Simulation summary

wurtz-stannite Cu$_2$CdSiS$_4$, ion: Cu, by: vacancy, directions: 1 / HSE06 (on a learned potential's structures, which DFT didn't relax again where its forces were small, with any size correction from that potential's own relaxations, and in HSE06's lattice) / migration barrier for Cu by vacancies along the easiest path, by HSE06 0.74 eV